{"formula": "SnGe4Se2Te3", "sg": "Cm", "xc": "PET-MAD-S 1.6 (machine-learned potential)", "remark": "without LO-TO splitting", "highest phonon wavenumber at q = 0 (without LO–TO splitting) [cm^-1]": 193}